Q: What does GGA-PBEsol give for intermetallic V2FePt5 (P-4m2, no. 115) (remark: doubtful)?
A: The D(E) averaged from about 0.2 eV below to about 0.2 eV above E_F is 0.899 states/eV per atom, the spin polarization near E_F is -50.55 % and the largest local spin magnetic moment μ_spin is 2.496 μ_B.

Q: What does GGA-PBEsol give for V6Zn2N (vanadium zinc nitride) (P4/mmm, no. 123)?
A: The D(E) averaged from about 0.2 eV below to about 0.2 eV above E_F is 0.865 states/eV per atom.

Q: What does r²SCAN+SOC give for intermetallic HfPd8 (I4/mmm, no. 139) (+3% uniaxial strain along [001], other dimensions held)?
A: The D(E) averaged from about 0.2 eV below to about 0.2 eV above E_F is 0.919 states/eV per atom, the strain energy per atom is 9.247 meV/atom and the axial stress under uniaxial loading (tensile positive) is 6.046 GPa.

Task: estimate the WC result for AsO2 (I41/amd, no. 141).
Answer: D(E) averaged from about 0.2 eV below to about 0.2 eV above E_F 0.311 states/eV per atom

Task: estimate the DFT-LDA result for intermetallic HfZrZn2Ga4 (I4/mmm, no. 139) (+1% biaxial strain in the (110) plane, other dimensions held).
Answer: D(E) averaged from about 0.2 eV below to about 0.2 eV above E_F 0.290 states/eV per atom

Q: What does HSE give for Zn2Ge3 (zinc germanide) (C2/m, no. 12) (on the lattice of Mg2Ge3)?
A: The D(E) averaged from about 0.2 eV below to about 0.2 eV above E_F is 0.411 states/eV per atom.

Task: estimate the BLYP result for intermetallic Zr2VFe3 (R-3m, no. 166) (spins 120° order).
Answer: D(E) averaged from about 0.2 eV below to about 0.2 eV above E_F 1.110 states/eV per atom and largest local spin magnetic moment μ_spin 0.014 μ_B

Q: What does GGA-PBEsol give for Cu3Au-type Ni3In (+1.5% shear strain between [001] and [110])?
A: The D(E) averaged from about 0.2 eV below to about 0.2 eV above E_F is 1.036 states/eV per atom, the ⟨v_F⟩ is 2.303 10⁵ m/s, the spin polarization near E_F is -46.11 %, the largest local spin magnetic moment μ_spin is 0.247 μ_B, the strain energy per atom is 0.940 meV/atom and the shearing stress (τ) is 1.609 GPa.